Calculated properties

| formula | symmetry | theory | closest Ti–Cl contact distance [Å] | closest Ti–Br contact distance [Å] | closest Tl–Br contact distance [Å] |
|---|---|---|---|---|---|
| tetragonal Tl2TiBrCl5 | I4mm | r²SCAN+rVV10 | 2.33 | 2.53 | 3.44 |